At the r²SCAN level, YZr4S8 [R-3m] shows an Y 4d PDOS per atom integrated over occupied states of 1.9, a Zr 4d PDOS per atom integrated over occupied states of 2.8, a S 3p PDOS per atom integrated over occupied states of 4.6 and a mean energy of the filled sulfur 3p states measured from the Fermi level of -4.17 eV.
At the r2SCAN+U level, rhombohedral Co3TeO6 [R3, No. 146] shows a Co 3d PDOS per atom integrated over occupied states of 7.2, a normalized first moment of the occupied Co 3d projected density of states about the VBM of -2.65 eV, a Te 5s PDOS per atom integrated over occupied states of 0.7, a normalized first moment of the occupied Te 5s projected density of states about the VBM of -10.44 eV, a Te 5p PDOS per atom integrated over occupied states of 1.2 and a normalized first moment of the occupied Te 5p projected density of states about the VBM of -6.40 eV.
At the r²SCAN level, orthorhombic Ir2SnSb [Pmc21, No. 26] shows a Sb 5s PDOS per atom integrated over occupied states of 1.6, a mean energy of the filled antimony 5s states measured from the Fermi level of -10.37 eV, a Sb 5p PDOS per atom integrated over occupied states of 3.1 and a mean energy of the filled antimony 5p states measured from the Fermi level of -4.51 eV.
At the r2SCAN+rVV10 level, NaBaP [P-62m] shows a Ba 5p PDOS per atom integrated over occupied states of 6.0, a normalized first moment of the occupied Ba 5p projected density of states about the VBM of -13.15 eV, a P 3p PDOS per atom integrated over occupied states of 4.9 and a normalized first moment of the occupied P 3p projected density of states about the VBM of -1.06 eV.
At the r²SCAN level, tetragonal Sc2SbN [P4/nmm, No. 129] shows a N 2p PDOS per atom integrated over occupied states of 4.2 and a mean energy of the filled nitrogen 2p states measured from the Fermi level of -3.90 eV.
According to r²SCAN, monoclinic Sr2Ag3Au2 [C2/m, No. 12] has an Ag 4d PDOS per atom integrated over occupied states of 9.9, a mean energy of the filled silver 4d states measured from the Fermi level of -4.76 eV, an Au 5d PDOS per atom integrated over occupied states of 9.8 and a mean energy of the filled gold 5d states measured from the Fermi level of -4.53 eV.
At the r2SCAN+U level, monoclinic CeCoCr2O8 [Cm, No. 8] shows a Ce 5d PDOS per atom integrated over occupied states of 1.0, a normalized first moment of the occupied Ce 5d projected density of states about the VBM of -5.06 eV, a Ce 4f PDOS per atom integrated over occupied states of 1.2, a normalized first moment of the occupied Ce 4f projected density of states about the VBM of -0.28 eV, a Co 3d PDOS per atom integrated over occupied states of 7.1 and a normalized first moment of the occupied Co 3d projected density of states about the VBM of -3.86 eV.
According to r²SCAN, orthorhombic NiPt3Ge [Pnma, No. 62] has a Ni 3d PDOS per atom integrated over occupied states of 8.8, a mean energy of the filled nickel 3d states measured from the Fermi level of -2.03 eV, a Pt 5d PDOS per atom integrated over occupied states of 9.0, a mean energy of the filled platinum 5d states measured from the Fermi level of -3.73 eV, a Ge 4s PDOS per atom integrated over occupied states of 1.5 and a mean energy of the filled germanium 4s states measured from the Fermi level of -9.90 eV.
At the r²SCAN level, monoclinic Ba2Ti4O9F2 [C2/m, No. 12] shows a F 2p PDOS per atom integrated over occupied states of 5.8 and a normalized first moment of the occupied F 2p projected density of states about the VBM of -2.99 eV.
According to r2SCAN+U, monoclinic Tl2InNpBr8 [P2/m, No. 10] has a Np 6d PDOS per atom integrated over occupied states of 1.6, a Np 5f PDOS per atom integrated over occupied states of 4.2, a normalized first moment of the occupied Np 5f projected density of states about the VBM of -0.43 eV, a Br 4p PDOS per atom integrated over occupied states of 5.3 and a normalized first moment of the occupied Br 4p projected density of states about the VBM of -2.28 eV.
According to r2SCAN+rVV10, triclinic C10H6Cl2N2S2 [P-1, No. 2] has a S 3p PDOS per atom integrated over occupied states of 3.8, a normalized first moment of the occupied S 3p projected density of states about the VBM of -3.54 eV, a Cl 3p PDOS per atom integrated over occupied states of 5.1 and a normalized first moment of the occupied Cl 3p projected density of states about the VBM of -2.94 eV.
According to r2SCAN+rVV10, In2CrZr2Se6 [C2/m] has a Se 4p PDOS per atom integrated over occupied states of 4.6 and a normalized first moment of the occupied Se 4p projected density of states about the VBM of -3.75 eV.
At the r²SCAN level, tetragonal SrNiPdAs2 [P4/nmm, No. 129] shows a Ni 3d PDOS per atom integrated over occupied states of 9.0, a mean energy of the filled nickel 3d states measured from the Fermi level of -1.75 eV, a Pd 4d PDOS per atom integrated over occupied states of 9.3, a mean energy of the filled palladium 4d states measured from the Fermi level of -3.57 eV, an As 4s PDOS per atom integrated over occupied states of 1.7 and a mean energy of the filled arsenic 4s states measured from the Fermi level of -11.43 eV.
At the r2SCAN+U level, Sr6YFe(BO3)6 [R-3] shows an O 2p PDOS per atom integrated over occupied states of 5.1 and a normalized first moment of the occupied O 2p projected density of states about the VBM of -2.50 eV.
According to r²SCAN, orthorhombic Y3ScIn [Cmcm, No. 63] has an Y 4d PDOS per atom integrated over occupied states of 2.1, a mean energy of the filled yttrium 4d states measured from the Fermi level of -1.11 eV, a Sc 3d PDOS per atom integrated over occupied states of 1.7, a mean energy of the filled scandium 3d states measured from the Fermi level of -0.89 eV, an In 5s PDOS per atom integrated over occupied states of 1.2 and a mean energy of the filled indium 5s states measured from the Fermi level of -5.69 eV.
According to r²SCAN, monoclinic CoNi4Rh2Ir [P2/m, No. 10] has an Ir 5d PDOS per atom integrated over occupied states of 8.0 and a mean energy of the filled iridium 5d states measured from the Fermi level of -3.61 eV.
According to r²SCAN, orthorhombic Fe2CuGe2 [Pmma, No. 51] has a Fe 3d PDOS per atom integrated over occupied states of 6.9, a mean energy of the filled iron 3d states measured from the Fermi level of -2.51 eV, a Cu 3d PDOS per atom integrated over occupied states of 9.7, a mean energy of the filled copper 3d states measured from the Fermi level of -3.25 eV, a Ge 4s PDOS per atom integrated over occupied states of 1.5 and a mean energy of the filled germanium 4s states measured from the Fermi level of -9.18 eV.
According to r2SCAN+rVV10, rhombohedral YTa6Cl18 [R-3, No. 148] has an Y 4d PDOS per atom integrated over occupied states of 1.6, a Ta 5d PDOS per atom integrated over occupied states of 3.5, a normalized first moment of the occupied Ta 5d projected density of states about the VBM of -3.43 eV, a Cl 3p PDOS per atom integrated over occupied states of 5.3 and a normalized first moment of the occupied Cl 3p projected density of states about the VBM of -4.68 eV.
At the r²SCAN level, monoclinic CaPt2In2 [P21/m, No. 11] shows a Pt 5d PDOS per atom integrated over occupied states of 9.2, a mean energy of the filled platinum 5d states measured from the Fermi level of -3.15 eV, an In 5s PDOS per atom integrated over occupied states of 1.3, a mean energy of the filled indium 5s states measured from the Fermi level of -5.86 eV, an In 5p PDOS per atom integrated over occupied states of 2.2 and a mean energy of the filled indium 5p states measured from the Fermi level of -3.14 eV.
According to r²SCAN, monoclinic Ti2Rh2Zn3 [C2/m, No. 12] has a Ti 3d PDOS per atom integrated over occupied states of 3.0, a mean energy of the filled titanium 3d states measured from the Fermi level of -2.06 eV, a Rh 4d PDOS per atom integrated over occupied states of 8.5, a mean energy of the filled rhodium 4d states measured from the Fermi level of -2.96 eV, a Zn 3d PDOS per atom integrated over occupied states of 10 and a mean energy of the filled zinc 3d states measured from the Fermi level of -7.54 eV.
According to r2SCAN+U, monoclinic Mn2ScTaO6 [P21/c, No. 14] has a Mn 3d PDOS per atom integrated over occupied states of 5.2, a normalized first moment of the occupied Mn 3d projected density of states about the VBM of -2.24 eV, a Sc 3d PDOS per atom integrated over occupied states of 1.2, a normalized first moment of the occupied Sc 3d projected density of states about the VBM of -3.67 eV, a Ta 5d PDOS per atom integrated over occupied states of 2.3 and a normalized first moment of the occupied Ta 5d projected density of states about the VBM of -4.65 eV.
According to r2SCAN+rVV10, monoclinic C10H10Cl4OTi2 [P21/c, No. 14] has an O 2p PDOS per atom integrated over occupied states of 4.8, a normalized first moment of the occupied O 2p projected density of states about the VBM of -3.46 eV, a Cl 3p PDOS per atom integrated over occupied states of 5.4 and a normalized first moment of the occupied Cl 3p projected density of states about the VBM of -2.21 eV.
According to r2SCAN+U, triclinic CaLaMnSnO6 [P1, No. 1] has a Sn 5s PDOS per atom integrated over occupied states of 0.6, a normalized first moment of the occupied Sn 5s projected density of states about the VBM of -7.64 eV, a Sn 5p PDOS per atom integrated over occupied states of 0.9, a normalized first moment of the occupied Sn 5p projected density of states about the VBM of -5.00 eV, an O 2p PDOS per atom integrated over occupied states of 5.1 and a normalized first moment of the occupied O 2p projected density of states about the VBM of -3.17 eV.
At the r2SCAN+rVV10 level, triclinic C11H9CeN2O7 [P-1, No. 2] shows a N 2p PDOS per atom integrated over occupied states of 3.1, a normalized first moment of the occupied N 2p projected density of states about the VBM of -6.47 eV, a H 1s PDOS per atom integrated over occupied states of 0.5, a normalized first moment of the occupied H 1s projected density of states about the VBM of -8.03 eV, a Ce 5d PDOS per atom integrated over occupied states of 1.1 and a normalized first moment of the occupied Ce 5d projected density of states about the VBM of -6.30 eV.
At the r2SCAN+rVV10 level, orthorhombic MoO2Cl2·H2O [Pmn21, No. 31] shows a Cl 3p PDOS per atom integrated over occupied states of 5.3 and a normalized first moment of the occupied Cl 3p projected density of states about the VBM of -1.04 eV.
According to r2SCAN+rVV10, monoclinic C9H14ClN3O3 [P21, No. 4] has a N 2p PDOS per atom integrated over occupied states of 3.4, a normalized first moment of the occupied N 2p projected density of states about the VBM of -5.54 eV, a Cl 3p PDOS per atom integrated over occupied states of 5.7 and a normalized first moment of the occupied Cl 3p projected density of states about the VBM of -0.43 eV.
At the r2SCAN+rVV10 level, monoclinic Rb2ThI4Cl2 [C2/m, No. 12] shows a Rb 4p PDOS per atom integrated over occupied states of 6.0, a normalized first moment of the occupied Rb 4p projected density of states about the VBM of -9.90 eV, a Th 6d PDOS per atom integrated over occupied states of 2.2, a Th 5f PDOS per atom integrated over occupied states of 0.6, a normalized first moment of the occupied Th 5f projected density of states about the VBM of -1.20 eV and an I 5p PDOS per atom integrated over occupied states of 5.4.
According to r2SCAN+rVV10, ErCo(CN)6·4H2O [Cmcm] has an O 2p PDOS per atom integrated over occupied states of 5.0, a normalized first moment of the occupied O 2p projected density of states about the VBM of -3.64 eV, a N 2p PDOS per atom integrated over occupied states of 3.6, a normalized first moment of the occupied N 2p projected density of states about the VBM of -2.31 eV, a H 1s PDOS per atom integrated over occupied states of 0.4 and a normalized first moment of the occupied H 1s projected density of states about the VBM of -6.74 eV.
At the r²SCAN level, triclinic Ag4P3Se4 [P-1, No. 2] shows an Ag 4d PDOS per atom integrated over occupied states of 9.8, a normalized first moment of the occupied Ag 4d projected density of states about the VBM of -3.82 eV, a P 3p PDOS per atom integrated over occupied states of 3.3, a Se 4p PDOS per atom integrated over occupied states of 4.5 and a normalized first moment of the occupied Se 4p projected density of states about the VBM of -2.89 eV.
At the r²SCAN level, CePd2In4 [Pnma] shows an In 5s PDOS per atom integrated over occupied states of 1.1, a mean energy of the filled indium 5s states measured from the Fermi level of -5.65 eV, an In 5p PDOS per atom integrated over occupied states of 1.9 and a mean energy of the filled indium 5p states measured from the Fermi level of -2.90 eV.
At the r2SCAN+rVV10 level, Ba2GdGaS5 [P-1] shows a Ba 5p PDOS per atom integrated over occupied states of 6.0, a normalized first moment of the occupied Ba 5p projected density of states about the VBM of -11.82 eV, a Gd 5d PDOS per atom integrated over occupied states of 1.8, a Gd 4f PDOS per atom integrated over occupied states of 7.1, a normalized first moment of the occupied Gd 4f projected density of states about the VBM of -3.92 eV and a Ga 4s PDOS per atom integrated over occupied states of 0.9.
At the r2SCAN+rVV10 level, orthorhombic CsHgPo [Immm, No. 71] shows a Cs 5p PDOS per atom integrated over occupied states of 6.0, a mean energy of the filled cesium 5p states measured from the Fermi level of -9.47 eV, a Hg 5d PDOS per atom integrated over occupied states of 10, a mean energy of the filled mercury 5d states measured from the Fermi level of -7.41 eV, a Po 6p PDOS per atom integrated over occupied states of 5.0 and a mean energy of the filled polonium 6p states measured from the Fermi level of -1.94 eV.